Computed values

ALD surface step H2O* + F* → HF* + OH* on Mo(110) with 10.7 nm⁻² of preadsorbed F, lateral cell area: 1.12 nm² by optB88-vdW//rev-vdW-DF2 (remark: the same calculation in rev-vdW-DF2 missed its lab check on clean surfaces' barriers; the layer rearranges into a higher form than its reference, and a lower one may exist; the layer has a lower arrangement that the search missed) → activation energy relative to the separately adsorbed reactants 0.77 eV
elementary step CH2C(O)CHCHCHC* + O* → CH2C(O)CCHCHC* + OH* on Rh(211) by optB88-vdW//rev-vdW-DF2 (remark: the same calculation in rev-vdW-DF2 missed its lab check) → activation energy relative to the separately adsorbed reactants 1.16 eV
reaction Ru(EtCp)* + O* → Ru* + cyclo[C(CH2CH3)CHCH(O)CHCH]* on Ru(10-11) by r²SCAN+rVV10//rev-vdW-DF2 (remark: the same calculation in rev-vdW-DF2 missed its lab check; the path may rise further; only an estimate, as no saddle converged) → activation energy relative to the separately adsorbed reactants 2.04 eV
TiI4* + AlCl3* → AlCl3I* + TiI3* on Al3Ti(110) (Al termination) by r²SCAN+rVV10//rev-vdW-DF2 (remark: the same calculation in rev-vdW-DF2 missed its lab check; may include the slab's own magnetism; the program warned about an electronic state; only an estimate, as no saddle converged) → activation energy relative to the separately adsorbed reactants 1.64 eV